Computed values

- Te6TiWZr in No. 149: vdW-DF3-opt2 (remark: doubtful: the cell and its end members may not have kept one structure) mixing energy relative to ZrTi2Te6 and ZrW2Te6 in the P-31m structure 5.361 meV per atom